Calculated properties

- Hf2Si2O5N2 in the amorphous state, reaction Hf-O + HCl → Hf-Cl + H-O of one molecule with one Hf-O bond, lowest found in a search over such bonds: r²SCAN on r²SCAN+rVV10 geometries (remark: barely checked against measurements; a learned potential made the glass; probably about 0.2 eV too low, to judge by coupled cluster on molecules; the search is unsure in glasses with a metal; the molecule may have easier ways to react; the attacked bond doesn't fully break) barrier height ΔE‡ relative to the infinitely separated molecule and glass 0.58 eV